{"formula": "bare Rh(111)", "case": "ordered monolayer of the carboxylic acid C3H6O2 (R-COOH → RCOO* + ½ H2, R = ethyl), 5.36 molecules per nm², 1 per cell", "xc": "rev-vdW-DF2", "number of adsorbate–surface bonds averaged over the molecules [per molecule]": 2, "mean O_ads–Rh_surf bond length [Å]": 2.08}
{"formula": "oxygen vacancy near the interface between amorphous Al2O3 and SnO(001)", "case": "1.5 Å into the amorphous Al2O3 from interface 2, at a site bonded to 3 Al", "xc": "r2SCAN+rVV10", "remark": "one site in one model; shallow levels aren't counted", "lowest-energy charge state over the entire SnO bandgap [e]": 0.00}
{"formula": "the gas-phase reaction Hf(CH3)2Cp2 + Si(OH)(NH2)3 → Hf(OSi(NH2)3)(CH3)2Cp + CpH", "case": "second reactant: a molecular model of a silanol on nitride; surface modeled: silicon nitride", "xc": "PBE0-D3(BJ)//ωB97X-D3(BJ)", "remark": "not checked against measurements; the new group bends back onto the metal, which a surface may not allow", "enthalpy of reaction at 298 K [kJ mol⁻¹]": -4.9}
{"formula": "GaAs (gallium arsenide)", "case": "pair made of a silicon-for-gallium substitution and a copper-for-gallium substitution, charge -1, Cs symmetry, local vibrational mode: the 3rd highest of 3", "xc": "r²SCAN", "²⁸Si→³⁰Si isotope shift of the harmonic frequency for the defect's Si atom [cm-1]": -9.9}
{"formula": "Mg at the Σ9 (114)[1-10] symmetric tilt grain boundary in fcc Cu", "case": "0.92 solute atoms per nm²", "xc": "RPBE", "remark": "the same calculation in r2SCAN missed its lab check; a lower structure may exist", "minimum segregation energy over all sites, relative to the most stable bulk Cu site (negative if bound) [eV]": -0.43}
{"formula": "MgZnO2 (magnesium zinc oxide)", "sg": "Pmc2_1", "case": "sodium-for-magnesium substitution, an ordered alloy", "xc": "DD-RSH-CAM", "remark": "this method missed its lab check on levels", "PL FWHM (300 K, electron capture, initial charge 0) [eV]": 0.67}
{"formula": "AlN(0001) with a 75:25 NH2/NH3 termination of the top Al atoms", "case": "recoil ejection of Al(NH2) from the surface, kick along the outward normal to the group Al(NH2) as a whole, which has 3 Al-N bonds to the surface and whose Al lies 2.42 Å below the highest atom, 1.00 nm² cell at 0 K, one trajectory after a recoil of 13.92 eV, the departing fragment being the kicked atoms with any ligands that hung on them, less any that have broken away", "xc": "r2SCAN molecular dynamics", "remark": "may be off, as the trajectory didn't conserve energy well", "inward force on the departing fragment at 6.83 fs [eV/Å]": 5.39, "inward force on the departing fragment at 13.69 fs [eV/Å]": 7.04, "inward force on the departing fragment at 22.43 fs [eV/Å]": 6.63, "inward force on the departing fragment at 34.38 fs [eV/Å]": 4.95, "inward force on the departing fragment at 50.88 fs [eV/Å]": 1.29, "inward force on the departing fragment at 73.38 fs [eV/Å]": 1.48}
{"formula": "(0001) face of beta-Si3N4 carrying 6.0 NH2 sites and 6.0 NH sites per nm²", "case": "band of the bend of NH bonded to two Si (mixed with the bend of CH bonded to two C and Ru; 2 modes per cell) at the reacting site after the step N-H* + Ru(EtCp)(dmpd) → N-Ru(EtCp)* + Hdmpd (dmpd = 2,4-dimethylpentadienyl), 1.5 nm² cell", "xc": "GGA-PBEsol", "remark": "not checked against measurements; the product may have lower forms", "infrared band strength per cell for out-of-plane polarisation [km/mol]": 5.2}
{"formula": "interstitial O near the Si(001)/HfO2 interface", "case": "0.6 Å into the Si from interface 2, the lower (001) face of Si against HfO2, bonded to 2 Si at charge 0, bonded to 1 Hf + 1 Si at charge -2", "xc": "HISS", "remark": "one site in one model; one charge is only metastable; includes a wider rearrangement of the stack; its rebonding leaves an atom further out short of a bond; the defect moves or rebonds away from this site; its depth differs with its charge; the same calculation in HSE06 missed its lab check", "ε(0/-1) − E_VBM, Si [eV]": 1.99, "ε(-1/-2) − E_VBM, Si [eV]": 1.52}
{"formula": "amorphous In-Ga-Zn oxide (In:Ga:Zn = 4:1:1)", "case": "O atom (bonded to 2 In and 1 Zn; 2.95 Å from the defect) at an O vacancy with one H 4.0 Å away (charge -1; as H on metal; the missing O was bonded to 4 In; the metals nearest to the vacant site are In at 1.7 Å, In at 1.9 Å, In at 2.0 Å, Zn at 3.7 Å and Ga at 3.8 Å)", "xc": "LAK on r2SCAN geometries", "remark": "such values missed their lab check; a learned potential made the glass; metals trap two of the electrons, and in HSE06 such forms are almost never as stable as charge +1", "C_Q (e²qQ/h) of ¹⁷O [MHz]": 3.60}
{"formula": "OH-bearing amorphous SiO2 in reconstructed form, with HCl added at 2.8 per nm²", "case": "recoil ejection of Cl from the surface, kick along the outward normal to the Cl atom, which has no covalent bonds to the surface and lies 0.25 Å below the highest atom, 1.45 nm² cell at 0 K, one trajectory after a recoil of 1.915 eV", "xc": "r2SCAN molecular dynamics", "remark": "may be off, as the trajectory didn't conserve energy well; a learned potential made the glass", "increase in potential energy at t = 16.3 fs [eV]": 0.21, "increase in potential energy at t = 34.3 fs [eV]": 0.56, "increase in potential energy at t = 55.3 fs [eV]": 0.83, "increase in potential energy at t = 88.3 fs [eV]": 0.96, "increase in potential energy at t = 119.8 fs [eV]": 1.00, "increase in potential energy at t = 149.8 fs [eV]": 1.09}
{"formula": "diamond (C)", "case": "pair made of the vacancy and a substitutional oxygen atom, charge +1, spin 1/2, about Cs symmetry, nucleus: C with 4 C at 1.54 to 1.57 Å, 4.39 Å from the atom with the most spin, mean of 2 alike", "xc": "PBEsol on HSE06 geometries", "remark": "may be spin-contaminated", "carbon-13 contact hyperfine coupling [MHz]": -6.64, "¹³C anisotropic hyperfine parameter b (A∥ = a + 2b) [MHz]": -1.37, "spin-up minus spin-down electron count in the atom's Voronoi cell [electrons]": -0.011}
{"formula": "InGaZnO4 in the amorphous phase", "case": "O vacancy holding one H (charge 0; as H on metal; the missing O was bonded to 3 In and 1 Zn; nearest metals Zn at 1.8 Å, In at 1.9 Å, In at 2.3 Å, In at 2.3 Å and Ga at 3.5 Å)", "xc": "LAK on r2SCAN geometries", "remark": "not checked against measurements; a learned potential made the glass; it may ionize in a larger cell; this form is never the stable one in HSE06", "RMS field spread σ_B of the whole In, Ga and H EPR hyperfine pattern about its center of gravity [mT]": 425.8, "standard deviation of the complete electron paramagnetic resonance line shape from hyperfine coupling to all indium, gallium and hydrogen nuclei but the single largest contributor [mT]": 41.1, "participation ratio (PR) of the spin density as a fraction of a roughly 170-atom cell": 0.044}
{"formula": "m-ZrO2", "case": "pair made of a fluorine-for-oxygen substitution and a fluorine-for-oxygen substitution, charge +1, spin 1/2, on the O site with 3 Zr at a mean 2.09 Å and the O site with 3 Zr at a mean 2.09 Å, about C1 symmetry, nucleus: Zr with 7 O at 2.07 to 2.30 Å, 3.33 Å from the atom with the most spin", "xc": "HSE", "remark": "hardly checked against measurements for such a metal; the orbital term is left out, and may be large; the isotropic part lacks core polarization", "Zr-91 spin-dipolar hyperfine constant A_dip (A∥ = A_iso + 2A_dip) [MHz]": -1.21}
{"formula": "Ti–O bond cleavage in TiF3-OTi(OH)3 (a cluster model of TiO2) by HF2⁻ in aqueous solution", "case": "3 further explicit waters, etchant at 1 mol/L, a path on which the metal first binds the new group", "xc": "r2SCAN-D4/SMD//B3LYP-D4", "remark": "this method missed its lab check; includes the metal's uptake of water; the metal may hold too few waters; forms with a further bridge, which can be much lower, were left out", "free energy of intermediate 3 with respect to the isolated reactants at 25 °C (bond not yet cleaved, metal bearing a new group other than water) [kJ mol⁻¹]": -98.6}
{"formula": "3C-SiC", "sg": "F-43m", "case": "Cu on Si's site, net spin 3 μB at charge 0 and 2 μB at charge -1", "xc": "HISS", "remark": "the spin is unsure", "mass-weighted displacement ΔQ between charge states 0 and -1 [amu^½ Å]": 0.92, "ΔR_max between charge states 0 and -1 [Å]": 0.08}
{"formula": "Co", "sg": "P6_3/mmc", "case": "unsupported nanowire of diameter 1.52 nm with its axis along [2-1-10], made, 43 atoms per repeat", "xc": "r2SCAN on rescaled PBEsol geometries", "remark": "not checked against measurements", "per-atom excess energy E_exc vs. bulk (0 K) [eV atom⁻¹]": 0.444, "(E − E_bulk)/A at 0 K (A the nominal surface area) [J m⁻²]": 2.56}
{"formula": "antipolar orthorhombic (Pbca) Hf0.5Zr0.5O2 with Ba on 3.12% of the cation sites and compensating vacancies on 1.56% of the O sites", "case": "clamped to the polar phase's (001) plane at +2% biaxial strain, in its own lowest orientation, one quasi-random Zr16Hf15BaO63 cell", "xc": "DFT-LDA", "remark": "not checked against measurements", "smallest of the three pseudocubic lattice parameters [Å]": 4.902, "intermediate axis length of the pseudocubic unit cell [Å]": 5.099, "pseudocubic long-axis length [Å]": 5.321}
{"formula": "GaN(10-10), with one F on each top Ga and one H on each top N", "case": "surface F atom (bonded to Si of the adsorbate; accepting an H bond from N; 0.7 Å above the adsorbate-free surface's top heavy atom) beside reacted SiMe3Cl (split into C3H9FSi (with F from the slab, with no bond to the surface) and Cl (on Ga)), coverage 1.01 per nm²", "xc": "r2SCAN+rVV10", "remark": "other products may be lower", "F–Si bond length to the adsorbate [Å]": 1.64, "H···acceptor distance of the hydrogen bond accepted from N [Å]": 2.12}
{"formula": "one hydrogen atom introduced into the amorphous Ta50C25N25 structure", "case": "in one cell, at the most stable site, with nearby atoms Ta 1.95, Ta 1.96, C 2.51 Å away", "xc": "r²SCAN", "remark": "a learned potential made the glass", "Bader charge on H [e]": -0.56, "approximate partial atomic volume of hydrogen [Å^3]": 1.1, "maximum host-atom displacement d_max (found for tantalum) [Å]": 0.05}
{"formula": "Si", "case": "pair made of the silicon self-interstitial and a substitutional antimony atom, net spin 1 μB at charge 0 and 0 μB at charge -1", "xc": "DD-r2SCAN", "remark": "it has rearranged away from the named sites; such values missed their lab check", "PL FWHM (0 K, electron capture, initial charge 0) [eV]": 0.06, "FWHM at 0 K of the luminescence from hole capture by a centre of charge -1 [eV]": 0.06}
{"formula": "rutile GeO2", "sg": "P42/mnm", "case": "W on Ge's site, charge +1, 1 unpaired electron, no free-carrier scattering, 1e20 defects/cm³, averaged over directions", "xc": "HSE06 (partly with r2SCAN force constants) + T-matrix and Boltzmann transport", "remark": "the same calculation in r2SCAN missed its lab check on dopants that give free carriers; the defect's scattering is probably a little low; leaves out scattering by the defect's spin or reorientation", "phonon thermal conductivity degradation (T = 300 K) [%]": 23, "increase in thermal resistivity at room temperature [m K/kW]": 5.9}
{"formula": "amorphous In-Ga-Zn oxide (In:Ga:Zn = 1:4:1)", "case": "O atom (bonded to 1 In, 1 Ga and 1 Zn; 2.42 Å from the defect) at interstitial H (charge +1; as a hydroxyl; nearest metals Ga at 2.3 Å, In at 2.8 Å, Ga at 3.0 Å, Zn at 3.1 Å and Ga at 3.2 Å)", "xc": "r²SCAN", "remark": "such values missed their lab check; a learned potential made the glass; includes a lasting rearrangement of the glass", "C_Q (e²qQ/h) of ¹⁷O [MHz]": 3.42, "quadrupolar asymmetry parameter η_Q": 0.29}
{"formula": "MgO", "sg": "Fm-3m", "case": "Na on Mg's site next to a vacancy of O, charge 0, spin 1/2, about C4v symmetry, nucleus: Mg with 5 O at 2.02 to 2.10 Å, 3.13 Å from the atom with the most spin, mean of 4 alike", "xc": "r2SCAN on HSE06 geometries", "remark": "the isotropic part lacks core polarization", "isotropic HFCC of magnesium-25 [MHz]": -11.7, "axial component b of the ²⁵Mg hyperfine tensor (A_∥ = A_iso + 2b) [MHz]": -1.48}
{"formula": "a-GaZnO (Ga:Zn = 5:1)", "case": "Ga atom (bonded to 4 O; 3.10 Å from the defect) at an O vacancy (charge +2; the missing O was bonded to 3 Ga; nearest metals Ga at 1.9 Å, Ga at 2.8 Å, Ga at 2.9 Å, Ga at 3.1 Å and Ga at 3.6 Å)", "xc": "LAK on r2SCAN geometries", "remark": "such values missed their lab check; a learned potential made the glass; includes a lasting rearrangement of the glass; the sign means little, as η is near 1", "⁷¹Ga QCC (C_Q) [MHz]": -26.8}
{"formula": "an O vacancy near the interface of SiO2 on Si0.75Ge0.25(001) strained to Si", "case": "2.0 Å into the amorphous SiO2 from interface 1, total charge 0, reaction: Si-Si + HF → Si-F + H-Si", "xc": "HSE06 + transition-state theory with a kT/h prefactor", "remark": "one path at one site in one model; may include a change elsewhere in the stack; not checked against measurements", "log10 of the forward rate constant (s⁻¹) from the ZPE-corrected barrier at 125 °C": 0.5, "log10 of the forward rate constant (s⁻¹) from the ZPE-corrected barrier at 400 °C": 5.8, "log10 k_r (s⁻¹, ZPE-corrected, T = 125 °C)": -18.8, "log10 k_r (s⁻¹, ZPE-corrected, T = 400 °C)": -5.6}
{"formula": "hafnon (HfSiO4)", "case": "pair made of a hydrogen interstitial defect and a boron-for-silicon substitution, charge -1, spin 1/2, about C1 symmetry, nucleus: O with 1 Si at 1.65 Å and 2 Hf at 2.10 to 2.12 Å, 2.61 Å from the atom with the most spin", "xc": "HSE", "remark": "this charge is never the stable one", "isotropic ¹⁷O HFCC [MHz]": -65.6, "¹⁷O dipolar hyperfine coupling T (A∥ = a_iso + 2T) [MHz]": -8.12, "¹⁷O NQCC [MHz]": -2.42, "electric field gradient asymmetry parameter": 0.65, "spin-up minus spin-down electron count in the atom's Voronoi cell [electrons]": 0.060, "PAW-sphere s spin population of the atom [electrons]": 0.007}
{"formula": "oxygen diffusion along the (10-11)[1-210] symmetric tilt grain boundary in hexagonal close-packed titanium", "xc": "GGA-PBEsol", "remark": "the same calculation in r2SCAN missed its lab check", "E_a along [1-210], with any defect formation energy included [eV]": 1.89, "E_a along [10-1-2], with any defect formation energy included [eV]": 2.08, "minimum activation energy over directions, referenced to bulk diffusion [eV]": -0.31, "segregation-corrected activation energy difference, Q_gb + E_seg − Q_bulk (easiest direction) [eV]": -0.36}
{"formula": "atomic P on the Si/Ti-terminated C54-TiSi2(131) surface", "case": "axes a < b < c, 1.4 P atoms/nm², most stable site", "xc": "rev-vdW-DF2", "remark": "this method missed its lab check on pure metals", "ΔE_P = E(P*) + (3/2) E(H2, gas) − E(*) − E(PH3, gas) [eV]": -1.79}
{"formula": "initially unpassivated gold (111) surface with chlorine adsorbed to an areal density of 6.9 atoms/nm²", "case": "0.87 nm² cell", "xc": "r2SCAN+rVV10", "remark": "a rebuilt layer, which a real surface needn't reach; from a provisional projection", "ICOHP prior to modification, averaged over the intact Au–Au back bonds of a lifted surface Au that ends up bound to 2 added Cl [eV]": -0.74, "mean ICOHP of unbroken backbonds to Au after surface modification (lifted surface Au bound to 2 of the added Cl atoms) [eV]": -0.36}
{"formula": "a-InGaO (In:Ga = 1:2)", "case": "O atom (bonded to 1 In and 3 Ga; 3.86 Å from the defect) at interstitial H (charge +1; as a hydroxyl; nearest metals Ga at 2.2 Å, Ga at 2.4 Å, Ga at 2.7 Å, Ga at 2.7 Å and Ga at 2.8 Å)", "xc": "r²SCAN", "remark": "not checked against measurements; a learned potential made the glass; includes a lasting rearrangement of the glass; without the cell's charged background, about 0.2 eV higher per unit of positive charge; with the core hole its sign may differ", "initial-state ΔBE(O 1s) vs. the O mean in the defect-free film [eV]": 0.33, "defect-induced initial-state shift in the O 1s binding energy of the same atom [eV]": 0.16}
{"formula": "pristine anatase TiO2(001)", "case": "etch step *TiCl2 + HCl(g) → *TiCl2-Cl + H (on 1 O) (HCl splitting its H-Cl bond; once the site has reacted with 2 HCl), 1.28 nm² cell", "xc": "HSE06-D3(BJ)//r2SCAN+rVV10", "remark": "not checked against measurements; the reference surface relaxed to a lower form; the surface is metastable, as it has a lower form", "barrier height measured from the adsorbed state [eV]": 0.07, "energy of the TS referenced to the separated reactants [eV]": -0.22, "reverse activation barrier, E_a,rev [eV]": 0.63, "E_a,overall (largest rise from any state to a later one) [eV]": 0.07}